{"formula": "BaPtAuBiSb (010) surface", "sg": "P21/m, no. 11", "case": "9.6-Å-thick slab", "xc": "r2SCAN+SOC", "work function [eV]": 3.71}
{"formula": "alpha-Ti2O3", "case": "palladium atom occupying a titanium lattice site (Pd(Ti)), 1 of 16 replaced", "xc": "MACE-MPA-0 (machine-learned potential)", "substitution energy [eV]": 3.71}
{"formula": "HP2-SiS2", "sg": "P21/c", "xc": "DFT-r2SCAN", "lattice constant a [Å]": 7.379, "lattice constant b [Å]": 7.516, "lattice constant c [Å]": 15.05, "β of the conventional cell [°]": 101.9}
{"formula": "Li6S2Se", "sg": "C2/m, no. 12", "case": "phosphorus atom occupying a sulfur lattice site (P(S)), 1 of 8 replaced", "xc": "DFT-r2SCAN", "net spin moment of the cell [μB]": 0.998, "largest spin moment on one atom [μB]": 0.321}
{"formula": "MnCoPt6", "sg": "P4/mmm", "case": "neutral Co vacancy, 32-atom cell", "xc": "r2SCAN+rVV10", "remark": "not the ground state; doubtful", "net spin moment of the cell [μB]": 28.76}
{"formula": "Li2AlPt3Pd6", "sg": "C2/m, no. 12", "xc": "DFT-HSE06", "density of states within about 0.4 eV of the Fermi level [states/eV per atom]": 0.571, "energy of mixing from LiPtPd2 and AlPtPd2 in the P4/mmm structure [meV/atom]": 3.628}
{"formula": "FeNi2", "sg": "I4/mmm, no. 139", "xc": "EAM (force field)", "elastic constant C44 [GPa]": 241.4, "Poisson's ratio (Hill average)": 0.284, "longitudinal speed of sound in a polycrystal [km/s]": 7.125, "transverse speed of sound in a polycrystal [km/s]": 3.913, "elastic Debye temperature [K]": 593.4}
{"formula": "Cd3In2O6", "sg": "R3m, no. 160", "case": "phosphorus atom occupying an oxygen lattice site (P(O)) (site 3 of 6), doped with 16.7% phosphorus", "xc": "DFT-HSE06", "calculated gap between filled and empty levels [eV]": 0.000}
{"formula": "Sc2Cu2In (100) surface", "sg": "P4/mbm, no. 127", "case": "7.1-Å-thick slab", "xc": "DFT-HSE06", "remark": "doubtful: it includes the strain energy of another functional's geometry", "surface energy [J/m²]": 1.52}
{"formula": "Li3LaAt6", "sg": "C2, no. 5", "case": "neutral vacancy on the astatine sublattice (V(At)) (site 3 of 3), 30-atom supercell", "xc": "DFT-r2SCAN", "calculated widest gap near the Fermi level [eV]": 2.570, "calculated gap between filled and empty levels [eV]": 0.450}
{"formula": "Co7IrGe8", "sg": "R3, no. 146", "xc": "SevenNet-0 (machine-learned potential)", "bulk modulus [GPa]": 140}
{"formula": "Ba7Sb4O", "sg": "C2/m", "case": "neutral Ba vacancy (site 4 of 4), 36-atom cell, from the pure elements", "xc": "DFT (LDA)", "remark": "doubtful: it includes the strain energy of another functional's geometry", "defect formation energy [eV]": 3.48}
{"formula": "Y2Rh3Sn5", "sg": "Cmc21, no. 36", "case": "cadmium atom occupying a tin lattice site (Cd(Sn)) (site 2 of 5), doped with 10% cadmium", "xc": "r2SCAN+D3(BJ)", "density of states within about 0.4 eV of the Fermi level [states/eV per atom]": 0.468}
{"formula": "CuNO3", "sg": "R-3c, no. 167", "case": "phosphorus atom occupying a nitrogen lattice site (P(N)), 1 of 8 replaced", "xc": "DFT-HSE06", "calculated widest gap near the Fermi level [eV]": 1.366, "calculated gap between filled and empty levels [eV]": 1.366}
{"formula": "Ag", "case": "substitutional iron (Fe(Ag)), 1 of 27 replaced", "xc": "WC", "spin polarisation near the Fermi level [%]": -28.79, "net spin moment of the cell [μB]": 3.433, "largest spin moment on one atom [μB]": 3.210}
{"formula": "Ni3GeSe4 (100) surface", "sg": "I-42m, no. 121", "case": "8.1-Å-thick slab", "xc": "DFT-HSE06", "work function [eV]": 4.92}
{"formula": "BaPd2P", "sg": "I41/amd", "xc": "DFT-r2SCAN", "lattice constant a [Å]": 5.170, "lattice constant c [Å]": 15.48}
{"formula": "Ti2GeO6 (001) surface", "sg": "P42/mnm, no. 136", "case": "13.2-Å-thick slab", "xc": "DFT-PBEsol", "electron affinity [eV]": 4.55}
{"formula": "Sc2TiPt9", "sg": "P4/mmm, no. 123", "case": "neutral vacancy on the platinum sublattice (V(Pt)) (site 3 of 4), 24-atom supercell", "xc": "LAK", "density of states within about 0.4 eV of the Fermi level [states/eV per atom]": 0.505}
{"formula": "TiCuSb", "sg": "I4/mmm, no. 139", "case": "neutral vacancy on the titanium sublattice (V(Ti)), 30-atom supercell, referenced to the pure elements", "xc": "r2SCAN+SOC", "remark": "doubtful: it includes the strain energy of another functional's geometry", "defect formation energy [eV]": 0.45}
{"formula": "SrI2", "sg": "R-3m, no. 166", "case": "2D sheet, 2 monolayers", "xc": "r2SCAN+D3(BJ)", "mean electron mass [electron masses]": 0.59}
{"formula": "La4In2O", "sg": "I4/mmm", "xc": "MACE-MPA-0 (machine-learned potential)", "remark": "without LO-TO splitting", "top optical phonon [cm⁻¹]": 254}
{"formula": "SrMnF5", "sg": "C2/c, no. 15", "case": "sulfur atom occupying a fluorine lattice site (S(F)) (site 1 of 3), 1 of 20 replaced", "xc": "r2SCAN+rVV10", "remark": "not the ground state; doubtful: it includes the strain energy of another functional's geometry", "substitution energy [eV]": 3.97}
{"formula": "CsSrCO3F", "sg": "Amm2, no. 38", "case": "lanthanum atom occupying a strontium lattice site (La(Sr)), 1 of 4 replaced", "xc": "DFT-r2SCAN", "lattice constant a [Å]": 4.999, "lattice constant b [Å]": 5.367, "lattice constant c [Å]": 9.299, "mean distance from the doped site to its 8 nearest neighbours [Å]": 2.586, "change in volume per atom [%]": 0.949}
{"formula": "Rb3RhCl5F", "sg": "Cm, no. 8", "xc": "HLE17", "calculated band gap [eV]": 2.28}
{"formula": "ZrMoO4", "sg": "I41/amd", "case": "(110) surface, 5.3 Å film", "xc": "DFT-HSE06", "net moment [μB per atom]": 0.33}
{"formula": "MoCu3Se4", "sg": "P-43m, no. 215", "case": "sulfur atom occupying a selenium lattice site (S(Se)), 1 of 16 replaced", "xc": "DFT-PBEsol", "density of states within about 0.4 eV of the Fermi level [states/eV per atom]": 0.772}
{"formula": "Mo3CoNi2Si3 (100) surface", "sg": "Imm2, no. 44", "case": "3.7-Å-thick slab", "xc": "DFT-r2SCAN", "work function [eV]": 4.54}
{"formula": "SrAg3Ga2", "sg": "P-1, no. 2", "case": "neutral carbon interstitial defect (C(i)), 24-atom supercell", "xc": "DFT-r2SCAN", "density of states within about 0.4 eV of the Fermi level [states/eV per atom]": 0.396}
{"formula": "IrCuIn4", "sg": "Fmmm", "xc": "AM05", "density of states within about 0.4 eV of the Fermi level [states/eV per atom]": 0.516}
{"formula": "MoPd6Al", "sg": "P4/mmm, no. 123", "case": "neutral vacancy on the palladium sublattice (V(Pd)) (next to 4 Al and 8 Pd), 32-atom supercell", "xc": "DFT (LDA)", "density of states within about 0.4 eV of the Fermi level [states/eV per atom]": 0.733}
{"formula": "RbVBr3 (10-10) surface", "sg": "P63/mmc, no. 194", "case": "19.0-Å-thick slab", "xc": "DFT-PBEsol", "largest spin moment on one atom [μB]": 2.469}